First-principles data

Formula & Symmetry & System & Theory & Near-Fermi-level density of states (DOS, window half-width ≈ 0.4 eV) [states/eV per atom] \\
\hline
HfTiCu & P4/mmm & Zr$_{Hf}$ defect, 1 of 8 replaced & PBEsol & 0.732 \\